When wurtzite SiGe ((0001) biaxial strain, ε∥ = -2.4%, ε⊥ = 0) is calculated with GLLB-SC, the conduction-band effective mass is 0.27 m₀.
We ran PBE0 on tetragonal Al2 Ga1 N4 Sc1 [P4mm, tetragonal] (uniaxial strain ∥ [001]: +2%) and found that its theoretical min. direct gap is 2.624 eV.